First-principles data

When gaseous PtOBr (name: bromooxoplatinum) is calculated with ωB97X-D3(BJ) (remark: a ground state's spin is unsure), the Hirshfeld charge on the Pt atom is 0.35 e, the Hirshfeld charge on the O atom is -0.21 e, the Hirshfeld charge on the Br atom is -0.14 e, the Hirshfeld spin population on the Pt atom is 0.34, the Hirshfeld spin population on the O atom is 0.68 and the Hirshfeld spin population on the Br atom is -0.01. When an isolated pair of neutral Mg and Si atoms (lowest electronic state found) is calculated with scalar-relativistic r2SCAN, the energy of the next electron configuration found above the lowest (1.5 Å apart) is 0.02 eV, the energy of the next electron configuration found above the lowest (1.6 Å apart) is 0.30 eV, the energy of the next electron configuration found above the lowest (1.8 Å apart) is 0.89 eV, the energy of the next electron configuration found above the lowest (2.2 Å apart) is 0.94 eV and the energy of the next electron configuration found above the lowest (2.4 Å apart) is 0.90 eV. We ran r2SCAN on r2SCAN+rVV10 geometries on a surface Ta atom (bonded to 10 Ta, and to 2 C and 2 O of the adsorbate; level with the adsorbate-free surface's top heavy atom) beside the adsorbed product of the step Ru(dmbd)(CO)3 → Ru(dmbd)(CO)2* + CO* (dmbd = 2,3-dimethylbutadiene) on bare Ta(110) (coverage 0.81 per nm²) (remark: the product may have lower forms) and found that its Bader charge of Ta (ground state) is 0.71 e and its Bader charge of Ta (with the core hole, counting its charge) is 0.01 e. We ran RPBE//r2SCAN+rVV10 on the reaction O-H* + SiH4 → O-SiH3* + H2 (first ligand exchange) on α-cristobalite SiO2(101) terminated by 4.9 non-geminal single silanol groups per nm² (1.63 nm² cell) (remark: r2SCAN+rVV10 missed its lab check on barriers) and found that its activation barrier (from the adsorbed state) is 1.69 eV, its transition-state energy (relative to the separated reactants) is 1.81 eV, its reverse barrier (from the adsorbed products) is 2.39 eV and its overall barrier (largest rise from any state to a later one, desorption included) is 1.81 eV. When the reaction MoO2Cl2 → MoOCl2* + O* at a full inhibitor layer of N,N-dimethylaniline (bound by PhNMe2 → C8H10N* + ½ H2; 2.0 per nm²) on bare Mo(110) (1.54 nm² cell, gas at 10 Pa) is calculated with transition-state theory on optB88-vdW//r2SCAN+rVV10 (remark: not checked against measurements; an unconfirmed saddle; the product can fall back, so it assumes a further step that takes 1 s; with estimated vibrations), the log10 of the net rate per site in s⁻¹, ignoring competing reactions (250 °C) is -4.5, the log10 of the net rate per site in s⁻¹, ignoring competing reactions (400 °C) is -3.5 and the log10 of the net rate per site in s⁻¹, ignoring competing reactions (550 °C) is -2.9. We ran r²SCAN on an O atom (bonded to 3 In and 1 Ga at 1.82 to 2.24 Å) in a-InGaZnO4 (cooling rate 270 K/ps) (defect-free, quenched sample 7) (remark: such values missed their lab check; a learned potential made the glass) and found that its quadrupole coupling C_Q of ¹⁷O is -2.65 MHz and its field-gradient asymmetry η is 0.36. When N-adatom-covered hexagonal MoSi2(10-11) (Si-terminated) (1.07 nm² cell) is calculated with rev-vdW-DF2 (remark: not checked against measurements; lies above a mixture of thinner and denser layers in rev-vdW-DF2), the mean formation energy per adsorbate (3.7 per nm², against N2(g)) is -0.68 eV. We ran rev-vdW-DF2 on Hf on W's site beside a vacancy of Se in free-standing monolayer 2H-WSe2 and found that its most stable charge with Fermi level in mid gap is -1 e. When free-standing h-BN monolayer with one hexagonal ring removed and its 6 rim atoms each terminated with one H, plus one Y adatom (where it lands) is calculated with r2SCAN+rVV10, the Bader charge of Y is 0.98 e, the Hirshfeld moment of Y is 0.87 μB, the net spin moment is 1 μB, the shortest Y-H distance is 2.19 Å, the shortest Y-N distance is 2.41 Å and the shortest Y-B distance is 2.61 Å. We ran r2SCAN+rVV10 on Pca2₁ ZrO2 ((011) film at -2% biaxial strain) and found that its density is 6.169 g/cm³ and its effective polar phonon frequency is 319 cm-1. We ran r2SCAN+rVV10 on Ti3 cluster on freestanding monolayer MoS2 with one in 16 top S atoms missing (lowest form found, unreacted with the surface) (remark: this method missed its lab check; each separated part has a vacancy of its own; the program warned about an electronic state; the flat form isn't level) and found that its binding energy per atom against isolated adatoms (positive if bound) is -1.29 eV. When oxygen-site tellurium in monoclinic HfO2 (space group P2_1/c) (on the O site with 4 Hf neighbours at a mean 2.20 Å, net spin 1 μB at charge +5 and 0 μB at charge +4, in a metastable form at charge +5) is calculated with HSE (remark: it has rearranged away from the named sites; one charge is never the lowest (negative U); an unsure charge correction; such values missed their lab check), the emission width at 0 K (electron capture at charge +5) is 0.50 eV. When a Hf atom (bonded to 4 Br, and to N of the surface) of intact adsorbed HfBr4 on clean TiN(100) surface (coverage 0.86 per nm²) is calculated with PBEsol ΔSCF on r2SCAN+rVV10 geometries (remark: its lab check passed, but had no case like this; its calibration, in a metal, may not carry over; less sure for a transition metal in a compound), the core-level Hf 4f7/2 binding energy (from the Fermi level, calibrated to one measured line) is 15.68 eV. We ran HSE06 + Boltzmann transport with a constant mean free path on LuMo6Se8 (space group R-3) (r2SCAN structure) (remark: the same calculation in r2SCAN missed its lab check; the mean Hall coefficient's sign depends on the scattering that is assumed; so anisotropic that a polycrystal's value can lie far from the mean) and found that its apparent carrier density from the size of the mean Hall coefficient at 295 K is 1.60 ×10²² cm⁻³ and its Hall mobility at 295 K per nm of mean free path is 0.770 cm²/(V s). When the etch step (*Si)3Si• + ClF3(g) → (*Si)3SiF + ClF2(g) (the dangling bond taking F from ClF3) on Si(111) surface with each topmost Si atom bonded to one H atom (1.15 nm² cell) is calculated with r2SCAN+rVV10 (remark: not checked against measurements; other bonds change too), the reaction energy (from the separated reactants to the separated products) is -3.73 eV and the reaction energy (from the separated reactants to the adsorbed products, before desorption) is -3.25 eV. We ran ωB97M-V/SMD//B3LYP-D4 on the intermediate formed during Cl⁻-induced Zr–O scission of the ZrO2 model cluster Zr(OH)3-OZr(OH)3 in water (3 further explicit waters, etchant at 1 mol/L, a path on which the metal first binds the new group; at this point: with the bond whole and a new group other than water on the metal) and found that its Zr-O Wiberg bond order (bond to the leaving group) is 0.41, its intrinsic atomic orbital charge on the central Zr is 1.63 e, its intrinsic atomic orbital charge on the leaving O is -0.84 e and its Zr-Cl Wiberg bond order (new bond) is 0.51.